{"compound": "hydroxylated Al2O3(0001) of the α phase, with 15.3 bridging OH groups per nm²", "system": "reaction O-H* + SiH3Me → O-SiH2Me* + H2 (first ligand exchange), simulation box cross-sectional area: 1.37 nm2", "method": "r²SCAN+rVV10", "highest occupied level of the slab (before the step, relative to vacuum) [eV]": -5.57, "lowest unoccupied level of the slab (before the step, relative to vacuum) [eV]": -0.60, "highest occupied level of the slab (after the step, with any gaseous product gone, relative to vacuum) [eV]": -5.70, "lowest unoccupied level of the slab (after the step, with any gaseous product gone, relative to vacuum) [eV]": -0.60}
{"compound": "β-Si3N4(0001) slab capped with 6.0 NH2/nm² and 6.0 NH/nm²", "system": "etch step (*N)2(*NH)Si(CH3) + HF(g) → (*N)2(*NH)SiF + CH4(g) (HF replacing CH3), simulation box with 1.50 nm² in-plane area", "method": "r²SCAN+rVV10", "highest occupied level of the slab (before the step, relative to vacuum) [eV]": -4.31, "lowest unoccupied level of the slab (before the step, relative to vacuum) [eV]": -0.57, "highest occupied level of the slab (after the step, with any gaseous product gone, relative to vacuum) [eV]": -4.52, "lowest unoccupied level of the slab (after the step, with any gaseous product gone, relative to vacuum) [eV]": -0.61}
{"compound": "4H-SiC(000-1), with one H on each top C atom", "system": "etch step (*Si)3CH + CF3(g) → (*Si)3C• + CHF3(g) (CF3• taking H), 0.98 nm² cell", "method": "r²SCAN+rVV10", "remark": "on the hexagonally stacked one of this polytype's two terraces", "highest occupied level of the slab (after the step, with any gaseous product gone, relative to vacuum) [eV]": -4.19, "lowest unoccupied level of the slab (after the step, with any gaseous product gone, relative to vacuum) [eV]": -2.99, "change in the cell's outward dipole (after the step, with any gaseous product gone, from the surface before the step) [e Å]": -0.06}
{"compound": "(101) face of α-cristobalite (SiO2) bearing 4.9 single silanols (≡Si–OH) per square nanometre", "system": "reaction In-O-H* + TiCl4 → In-O-TiCl3* + HCl (next cycle's ligand exchange; following O-H* + InMe3 → O-InMe2* + CH4 and then O-InMe2* + H2O → O-InMe(OH)* + CH4 and then O-InMe(OH)* + H2O → O-In(OH)2* + CH4; the grafted In is bonded to one O and one OH of the surface), simulation box cross-sectional area: 1.63 nm2", "method": "r²SCAN+rVV10", "remark": "the starting surface has a lower form", "highest occupied level of the slab (before the step, relative to vacuum) [eV]": -7.62, "lowest unoccupied level of the slab (before the step, relative to vacuum) [eV]": -2.60}
{"compound": "(100) surface of Si0.5Ge0.5 in the 2×1 reconstruction with one H at each end of every dimer", "system": "etch step (*Ge)(*Si)GeF2 + HF(g) + H2O(g) → (*Si)GeF3 + *GeH + H2O(g) (HF breaking the Ge-Ge back bond, with H2O as the proton's relay; once the site has reacted with 1 HF), Ge centre, initial d(Ge–F) = 1.75, 1.77 Å, d(Ge–Si) = 2.39 Å, d(Ge–Ge) = 2.42 Å, breaking the bond initially 2.42 Å long, 1.22 nm² cell", "method": "r²SCAN+rVV10", "remark": "its k-points omit Γ, so the gap may be too wide; one random arrangement of the alloy", "highest occupied level of the slab (before the step, relative to vacuum) [eV]": -5.43, "lowest unoccupied level of the slab (before the step, relative to vacuum) [eV]": -3.69, "highest occupied level of the slab (after the step, with any gaseous product gone, relative to vacuum) [eV]": -5.65}
{"compound": "hydroxylated monoclinic HfO2(-111), with 2.3 terminal OH and 2.3 bridging OH per nm²", "system": "reaction O-H* + TaF5 → O-TaF4* + HF (first ligand exchange), 1.31 nm² cell", "method": "r²SCAN+rVV10", "highest occupied level of the slab (before the step, relative to vacuum) [eV]": -7.02, "lowest unoccupied level of the slab (before the step, relative to vacuum) [eV]": -2.18, "highest occupied level of the slab (after the step, with any gaseous product gone, relative to vacuum) [eV]": -7.55, "lowest unoccupied level of the slab (after the step, with any gaseous product gone, relative to vacuum) [eV]": -2.96}
{"compound": "Ge(111), with one H on each top Ge atom", "system": "etch step (*Ge)GeCl3 + Cl2(g) → *GeCl + GeCl4(g) (Cl2 breaking the last Ge-Ge back bond; once the site has reacted with 2 HCl), 1.25 nm² cell", "method": "r²SCAN+rVV10", "remark": "its k-points omit Γ, so the gap may be too wide", "highest occupied level of the slab (before the step, relative to vacuum) [eV]": -5.42, "lowest unoccupied level of the slab (before the step, relative to vacuum) [eV]": -4.38}